First-principles data

With r2SCAN+rVV10//rev-vdW-DF2, we obtain for Zn(C2H5)_ads + H_ads → Zn_ads + C2H6_ads on the (110) surface of molybdenum (remark: this method puts whole depositions too far uphill) a surface reaction energy ΔE, each adsorbate in its own cell of 0.09 eV.